amorphous multicomponent oxide with In, Ga and Zn cations in a mole ratio of 3:1:2, In atom (neighbours O at 2.12, 2.23, 2.25, 2.25 and 2.32 Å; H at 1.78 Å; nearest metal Zn at 3.06 Å; 1.78 Å from the defect) at interstitial H (charge -1; as H on metal; nearest metals In at 1.8 Å, In at 2.0 Å, In at 2.8 Å, In at 3.0 Å and In at 3.4 Å)
functional: HSE06 ΔSCF on r2SCAN geometries
remark: not checked against measurements; a learned potential made the glass; usually not the lowest form at this charge; includes a lasting rearrangement of the glass; without the cell's charged background, about 0.2 eV higher per unit of positive charge
XPS chemical shift ΔEb of the In 3d level relative to its mean in the defect-free film: -0.17 eV

F-loss channel forming RuCl⁻ in DEA to gaseous RuFCl
functional: r2SCAN-D4//ωB97X-D3(BJ)
remark: not checked against measurements
thermochemical threshold at 0 K: 3.62 eV

bare Cu(100) surface, ordered monolayer of the phosphonic acid C6H7O3P (R-PO(OH)2 → RPO3H* + ½ H2, R = phenyl), 4.51 molecules per square nanometre, with 2 in the computational cell
functional: rev-vdW-DF2
remark: this kind of calculation missed its lab check; such tilts were far too large
mean chain tilt from the substrate normal: 3.5 deg

GaN(0001) with a mixed 3:1 OH:H2O termination, one group on every top Ga atom, aniline adsorbed, supercell area of 1.05 nm²
functional: transition-state theory on r2SCAN+rVV10
remark: not checked against measurements; the polar slab has an unscreened field; the slab has a lower form
Ea(molecular desorption, 250 °C) in the Arrhenius rate law: 0.64 eV
log10 of the attempt frequency for molecular desorption in s⁻¹ at 250 °C: 17.5
log10 of the molecular desorption rate constant in s⁻¹ at 150 °C: 9.8
log10 of the molecular desorption rate constant in s⁻¹ at 250 °C: 11.3
log10 of the molecular desorption rate constant in s⁻¹ at 350 °C: 12.3
log10 of the molecular desorption rate constant in s⁻¹ at 450 °C: 13.0

silicon (space group Fd-3m) with a substitutional tellurium concentration of 1.5×10²¹ atoms/cm³ (3.12 at.%), periodic charge-neutral doping, pristine r2SCAN lattice constants, SOC not included
functional: HSE06 on r2SCAN geometries
remark: this method missed its lab check
Drude effective mass of the dopant-free host with as many conduction electrons, modelled with rigid bands: 0.360 mₑ
unscreened plasma energy Ep for an equal density of conduction electrons in the frozen band structure of the undoped crystal: 3.44 eV

gaseous CF2ICF2I, name: tetrafluoro-1,2-diiodoethane
functional: binary-encounter-Bethe (BEB) theory on Hartree-Fock orbitals with an ωB97M-V threshold
remark: not checked against measurements
total electron-impact ionization cross section Q_ion(12 eV): 0.818 Å²
total electron-impact ionization cross section Q_ion(15 eV): 2.83 Å²
total electron-impact ionization cross section Q_ion(20 eV): 5.71 Å²
total electron-impact ionization cross section Q_ion(30 eV): 10.2 Å²
total electron-impact ionization cross section Q_ion(50 eV): 14.1 Å²
total electron-impact ionization cross section Q_ion(70 eV): 15.1 Å²

Ce-doped m-HfO2 (P21/c), 6.25 cat% Ce, epitaxial constraint: polar phase (001), biaxial strain 0%, orientation of lowest energy for this phase, 1 SQS, Hf30Ce2O64
functional: r2SCAN
remark: not checked against measurements
average clamped static dielectric constant: 18.6
static ε^S33 in the film frame, long axis along the normal and twofold axis in the plane: 15.9
tr(ε∞)/3: 4.71
lowest principal clamped static permittivity ε^S: 15.5
intermediate principal component of the static permittivity tensor (clamped): 19.9
maximum principal static dielectric constant, strain-clamped: 20.5

transfer of the cyclo-C(CHCH3)CHCHCHCH ligand from the Ir adatom of Ir(cyclo-C(CHCH3)CHCHCHCH)* to the Ir(111) surface
functional: rev-vdW-DF2
transition-state Ir–C bond length for the bond being broken: 2.68 Å
abs(ν_imag) at the TS, rigid slab: 74 cm⁻¹
total net Bader charge of the adsorbed species in the TS geometry: -0.26 e
ZPE correction to the forward barrier: -0.08 eV